Computed values

An O atom (bonded to 2 In and 1 Ga; 2.46 Å from the defect) at an O vacancy with one H 3.3 Å away (charge -1; as H on metal; the missing O was bonded to 1 In and 2 Ga; the metals nearest to the vacant site are In at 1.5 Å, Ga at 1.7 Å, Ga at 2.7 Å, Ga at 3.5 Å and In at 3.7 Å) in amorphous In-Ga-O with In:Ga = 1:1 was studied in HSE06 on r2SCAN geometries (remark: such values missed their lab check; a learned potential made the glass; metals trap two of the electrons, and in HSE06 such forms are almost never as stable as charge +1), where its quadrupole coupling C_Q of ¹⁷O equals 4.82 MHz.
Within r2SCAN with semicore states, an O atom (bonded to 2 Ga and 1 Zn at 1.82 to 1.97 Å) in amorphous Ga-Zn-O with Ga:Zn = 2:1 (sample 4, generated by quenching, no defect introduced) (remark: such values missed their lab check; a learned potential made the glass) is found to have a quadrupole coupling C_Q of ¹⁷O of 6.08 MHz.
An O atom (bonded to 1 In, 1 Ga and 1 Zn; 2.93 Å from the defect) at an O vacancy holding two H (charge 0; as two H on metals; the missing O was bonded to 2 In and 2 Zn; nearest metals In at 2.2 Å, In at 2.2 Å, Zn at 2.4 Å, Zn at 3.1 Å and Zn at 3.1 Å) in amorphous multicomponent oxide with In, Ga and Zn cations in a mole ratio of 2:1:3 was studied in HSE06 on r2SCAN geometries (remark: such values missed their lab check; a learned potential made the glass), where its quadrupole coupling C_Q of ¹⁷O equals 5.19 MHz.
An O atom (bonded to 2 In and 1 Zn at 1.98 to 2.15 Å) in amorphous In-Zn-O with In:Zn = 2:1 (sample 4, generated by quenching, no defect introduced) was studied in LAK on r2SCAN geometries (remark: such values missed their lab check; a learned potential made the glass), where its quadrupole coupling C_Q of ¹⁷O equals 3.63 MHz.
An O atom (bonded to 2 Ga and 1 Zn at 1.79 to 1.97 Å) (the lower in coupling of 2 such) in amorphous Ga-Zn-O with Ga:Zn = 5:1 (sample 3, generated by quenching, no defect introduced) was studied in LAK on r2SCAN geometries (remark: such values missed their lab check; a learned potential made the glass), where its quadrupole coupling C_Q of ¹⁷O equals 4.25 MHz.
An O atom (bonded to 2 In and 2 Zn; 3.32 Å from the defect) at an O vacancy (charge 0; the missing O was bonded to 1 In and 2 Ga; nearest metals Ga at 1.5 Å, Ga at 1.8 Å, In at 2.9 Å, In at 2.9 Å and Zn at 3.2 Å) in amorphous In-Ga-Zn oxide (In:Ga:Zn = 1:2:1) was studied in LAK on r2SCAN geometries (remark: such values missed their lab check; a learned potential made the glass), where its quadrupole coupling C_Q of ¹⁷O equals -1.88 MHz.
An O atom (bonded to 1 In and 3 Zn; 2.93 Å from the defect) at an O vacancy holding one H (charge -1; as H on metal; the missing O was bonded to 1 In and 2 Zn; nearest metals Zn at 1.8 Å, In at 2.4 Å, Zn at 2.4 Å, In at 3.4 Å and Zn at 3.7 Å) in amorphous In-Zn oxide (In:Zn = 1:1) was studied in HSE06 on r2SCAN geometries (remark: such values missed their lab check; a learned potential made the glass; it may ionize in a larger cell; metals trap two of the electrons, and in HSE06 such forms are almost never as stable as charge +1), where its quadrupole coupling C_Q of ¹⁷O equals -1.94 MHz.
Within r2SCAN with semicore states, an O atom (bonded to 3 In and 1 Ga at 1.96 to 2.19 Å) in amorphous In-Ga oxide (In:Ga = 2:1) (defect-free, quenched sample 4) (remark: such values missed their lab check; a learned potential made the glass) is found to have a quadrupole coupling C_Q of ¹⁷O of 1.79 MHz.
An O atom (bonded to 1 Ga and 3 Zn; 3.60 Å from the defect) at an O vacancy with one H 2.8 Å away (charge -1; as H on metal; the missing O was bonded to 2 In, 1 Ga and 1 Zn; the metals nearest to the vacant site are In at 1.5 Å, In at 2.1 Å, Zn at 2.2 Å, Ga at 2.2 Å and Ga at 3.4 Å) in amorphous In-Ga-Zn oxide (In:Ga:Zn = 3:1:2) was studied in LAK on r2SCAN geometries (remark: such values missed their lab check; a learned potential made the glass; metals trap two of the electrons, and in HSE06 such forms are almost never as stable as charge +1), where its quadrupole coupling C_Q of ¹⁷O equals -2.92 MHz.
Within r2SCAN with semicore states, an O atom (bonded to 2 In, 1 Ga and 1 Zn at 1.83 to 2.20 Å) in amorphous multicomponent oxide with In, Ga and Zn cations in a mole ratio of 3:2:1 (sample 4, generated by quenching, no defect introduced) (remark: such values missed their lab check; a learned potential made the glass) is found to have a quadrupole coupling C_Q of ¹⁷O of -2.79 MHz.
An O atom (bonded to 2 In, 1 Ga and 1 Zn at 2.00 to 2.24 Å) in amorphous In-Ga-Zn oxide (In:Ga:Zn = 4:1:1) (defect-free, quenched sample 6) was studied in r2SCAN with semicore states (remark: such values missed their lab check; a learned potential made the glass), where its quadrupole coupling C_Q of ¹⁷O equals -3.18 MHz.
An O atom (bonded to 4 Zn; 2.98 Å from the defect) at an O vacancy (charge 0; the missing O was bonded to 4 Zn; nearest metals Zn at 1.5 Å, Zn at 1.5 Å, Zn at 1.9 Å, Zn at 2.4 Å and Zn at 3.4 Å) in amorphous Ga-Zn-O with Ga:Zn = 1:5 was studied in LAK on r2SCAN geometries (remark: such values missed their lab check; a learned potential made the glass), where its quadrupole coupling C_Q of ¹⁷O equals -1.79 MHz.
An O atom (bonded to 2 In and 1 Ga; 3.21 Å from the defect) at interstitial H (charge +1; as a hydroxyl; nearest metals Ga at 2.5 Å, Ga at 2.5 Å, Ga at 3.3 Å, Zn at 3.4 Å and Ga at 3.5 Å) in amorphous multicomponent oxide with In, Ga and Zn cations in a mole ratio of 1:3:2 was studied in LAK on r2SCAN geometries (remark: such values missed their lab check; a learned potential made the glass), where its quadrupole coupling C_Q of ¹⁷O equals 5.21 MHz.
Within HSE06 on r2SCAN geometries, an O atom (bonded to 4 In; 2.60 Å from the defect) at an O vacancy holding one H (charge +1; as H on metal; the missing O was bonded to 4 In; nearest metals In at 2.0 Å, In at 2.1 Å, In at 2.2 Å, In at 2.9 Å and In at 3.5 Å) in In2O3 (amorphous) (remark: such values missed their lab check; a learned potential made the glass; the sign means little, as η is near 1) is found to have a quadrupole coupling C_Q of ¹⁷O of -2.33 MHz.
An O atom (neighbours Zn at 2.05 Å (which has 4 O), In at 2.09 Å (4 O), In at 2.11 Å (5 O); 2.55 Å from the defect) at an O vacancy holding two H (charge 0; as two H on metals; the missing O was bonded to 2 In and 1 Zn; nearest metals Zn at 1.8 Å, In at 1.9 Å, In at 2.4 Å, In at 3.1 Å and Zn at 3.6 Å) in amorphous In-Zn-O with In:Zn = 1:2 was studied in HSE06 on r2SCAN geometries (remark: such values missed their lab check; a learned potential made the glass), where its quadrupole coupling C_Q of ¹⁷O equals -6.01 MHz and its field-gradient asymmetry η equals 0.80.
An O atom (bonded to 4 Zn at 1.94 to 2.06 Å) in amorphous multicomponent oxide with In, Ga and Zn cations in a mole ratio of 1:1:2 (sample 7, generated by quenching, no defect introduced) was studied in r2SCAN with semicore states (remark: such values missed their lab check; a learned potential made the glass), where its quadrupole coupling C_Q of ¹⁷O equals 2.90 MHz.
Within LAK on r2SCAN geometries, an O atom (bonded to 3 In and 1 Zn at 2.10 to 2.20 Å) in amorphous In-Zn oxide (In:Zn = 1:3) (defect-free, quenched sample 6) (remark: such values missed their lab check; a learned potential made the glass) is found to have a quadrupole coupling C_Q of ¹⁷O of 2.29 MHz.
An O atom (bonded to 2 Ga and 1 Zn at 1.84 to 2.07 Å) in amorphous Ga-Zn-O with Ga:Zn = 1:1 (sample 7, generated by quenching, no defect introduced) was studied in LAK on r2SCAN geometries (remark: such values missed their lab check; a learned potential made the glass), where its quadrupole coupling C_Q of ¹⁷O equals 4.69 MHz.
Within r2SCAN with semicore states, an O atom (bonded to 2 In and 1 Zn at 1.93 to 2.10 Å) in amorphous In-Zn oxide (In:Zn = 5:1) (defect-free, quenched sample 7) (remark: such values missed their lab check; a learned potential made the glass) is found to have a quadrupole coupling C_Q of ¹⁷O of 4.55 MHz.
An O atom (bonded to 3 In and 1 Ga; 3.99 Å from the defect) at an O vacancy holding one H (charge +1; as H on metal; the missing O was bonded to 2 In and 1 Ga; nearest metals Ga at 1.8 Å, In at 2.1 Å, In at 2.6 Å, In at 3.2 Å and In at 3.7 Å) in amorphous In-Ga-Zn oxide (In:Ga:Zn = 3:1:1) was studied in DFT (r2SCAN) (remark: such values missed their lab check; a learned potential made the glass), where its quadrupole coupling C_Q of ¹⁷O equals -2.05 MHz and its field-gradient asymmetry η equals 0.60.
Within HSE06 on r2SCAN geometries, an O atom (bonded to 2 In and 2 Ga; 3.84 Å from the defect) at interstitial H (charge -1; as H on metal; nearest metals Ga at 1.7 Å, In at 2.0 Å, Ga at 2.6 Å, In at 3.6 Å and Ga at 3.7 Å) in amorphous In-Ga-O with In:Ga = 3:1 (remark: such values missed their lab check; a learned potential made the glass; usually not the lowest form at this charge) is found to have a quadrupole coupling C_Q of ¹⁷O of -3.15 MHz.
An O atom (bonded to 1 In and 3 Zn; 3.11 Å from the defect) at interstitial H (charge -1; as a hydroxyl; nearest metals Zn at 2.2 Å, Zn at 2.4 Å, In at 2.5 Å, Zn at 2.7 Å and In at 2.7 Å) in amorphous multicomponent oxide with In, Ga and Zn cations in a mole ratio of 5:1:6 was studied in HSE06 on r2SCAN geometries (remark: such values missed their lab check; a learned potential made the glass; it may ionize in a larger cell; metals trap two of the electrons, and in HSE06 such forms are almost never as stable as charge +1; the sign means little, as η is near 1), where its quadrupole coupling C_Q of ¹⁷O equals -3.54 MHz.
Within LAK on r2SCAN geometries, an O atom (bonded to 3 Ga at 1.84 to 1.98 Å) in amorphous In-Ga-Zn oxide (In:Ga:Zn = 1:4:1) (defect-free, quenched sample 6) (remark: such values missed their lab check; a learned potential made the glass; the sign means little, as η is near 1) is found to have a quadrupole coupling C_Q of ¹⁷O of -3.61 MHz.
An O atom (bonded to 1 In and 3 Zn; 3.07 Å from the defect) at an O vacancy (charge +2; the missing O was bonded to 1 In and 2 Zn; nearest metals In at 2.1 Å, Zn at 2.3 Å, Zn at 2.4 Å, Zn at 3.1 Å and Zn at 3.1 Å) in amorphous In-Zn-O with In:Zn = 1:5 was studied in HSE06 on r2SCAN geometries (remark: such values missed their lab check; a learned potential made the glass), where its quadrupole coupling C_Q of ¹⁷O equals 4.32 MHz.
An O atom (bonded to 1 Ga and 3 Zn; 2.75 Å from the defect) at interstitial H (charge +1; as a hydroxyl; nearest metals Zn at 2.4 Å, Zn at 2.4 Å, Zn at 2.5 Å, In at 2.8 Å and Ga at 2.8 Å) in amorphous multicomponent oxide with In, Ga and Zn cations in a mole ratio of 1:3:6 was studied in LAK on r2SCAN geometries (remark: such values missed their lab check; a learned potential made the glass; includes a lasting rearrangement of the glass), where its quadrupole coupling C_Q of ¹⁷O equals -1.84 MHz.
An O atom (bonded to 3 Ga; 2.38 Å from the defect) at an O vacancy holding two H (charge +2; as one H on metal and a hydroxyl; the missing O was bonded to 3 Ga; nearest metals Ga at 1.8 Å, Ga at 2.3 Å, Ga at 2.7 Å, Ga at 3.0 Å and Ga at 3.0 Å) in amorphous In-Ga-O with In:Ga = 1:2 was studied in DFT (r2SCAN) (remark: such values missed their lab check; a learned potential made the glass), where its quadrupole coupling C_Q of ¹⁷O equals 6.85 MHz and its field-gradient asymmetry η equals 0.22.
Within HSE06 on r2SCAN geometries, an O atom (bonded to 1 In and 3 Zn; 3.44 Å from the defect) at interstitial H (charge +1; as a hydroxyl; nearest metals Ga at 2.3 Å, Ga at 2.6 Å, In at 2.8 Å, Zn at 2.9 Å and In at 3.0 Å) in amorphous phase of InGaZnO4 (3 K/ps quench) (remark: such values missed their lab check; a learned potential made the glass; includes a lasting rearrangement of the glass) is found to have a quadrupole coupling C_Q of ¹⁷O of -2.26 MHz.
Within LAK on r2SCAN geometries, an O atom (bonded to 2 In and 1 Ga at 1.81 to 2.24 Å) in amorphous multicomponent oxide with In, Ga and Zn cations in a mole ratio of 5:1:3 (sample 5, generated by quenching, no defect introduced) (remark: such values missed their lab check; a learned potential made the glass; the sign means little, as η is near 1) is found to have a quadrupole coupling C_Q of ¹⁷O of -2.59 MHz.
An O atom (bonded to 1 In and 3 Zn; 3.46 Å from the defect) at interstitial H (charge +1; as a hydroxyl; nearest metals Zn at 2.3 Å, Ga at 2.6 Å, Ga at 2.7 Å, In at 2.9 Å and Zn at 2.9 Å) in amorphous multicomponent oxide with In, Ga and Zn cations in a mole ratio of 1:1:4 was studied in LAK on r2SCAN geometries (remark: such values missed their lab check; a learned potential made the glass; the sign means little, as η is near 1), where its quadrupole coupling C_Q of ¹⁷O equals -1.73 MHz.
An O atom (neighbours Zn at 1.93 Å (which has 4 O), In at 2.10 Å (5 O), In at 2.16 Å (5 O); 2.26 Å from the defect) at an O vacancy holding one H (charge +1; as H on metal; the missing O was bonded to 2 In and 1 Ga; nearest metals Ga at 1.9 Å, In at 1.9 Å, In at 2.5 Å, Ga at 2.9 Å and Zn at 3.0 Å) in amorphous In-Ga-Zn oxide (In:Ga:Zn = 2:3:1) was studied in HSE06 on r2SCAN geometries (remark: such values missed their lab check; a learned potential made the glass), where its quadrupole coupling C_Q of ¹⁷O equals 3.30 MHz and its field-gradient asymmetry η equals 0.71.
An O atom (bonded to 2 In and 1 Ga; 2.74 Å from the defect) at an O vacancy with one H 2.1 Å away (charge -1; as H on metal; the missing O was bonded to 3 In and 1 Zn; the metals nearest to the vacant site are In at 1.6 Å, In at 1.8 Å, Zn at 2.4 Å, In at 2.8 Å and In at 3.5 Å) in amorphous In-Ga-Zn oxide (In:Ga:Zn = 10:1:1) was studied in LAK on r2SCAN geometries (remark: such values missed their lab check; a learned potential made the glass; it may ionize in a larger cell; metals trap two of the electrons, and in HSE06 such forms are almost never as stable as charge +1), where its quadrupole coupling C_Q of ¹⁷O equals 3.45 MHz.
Within HSE06 on r2SCAN geometries, an O atom (bonded to 3 In and 1 Ga; to 2 In and 1 Ga without the defect; 3.04 Å from the defect) at an O vacancy with one H 3.4 Å away (charge -1; as H on metal; the missing O was bonded to 3 In and 1 Zn; the metals nearest to the vacant site are Ga at 1.6 Å, In at 1.7 Å, In at 2.4 Å, Zn at 3.0 Å and In at 3.6 Å) in amorphous multicomponent oxide with In, Ga and Zn cations in a mole ratio of 2:1:1 (remark: such values missed their lab check; a learned potential made the glass; metals trap two of the electrons, and in HSE06 such forms are almost never as stable as charge +1) is found to have a quadrupole coupling C_Q of ¹⁷O of 4.28 MHz.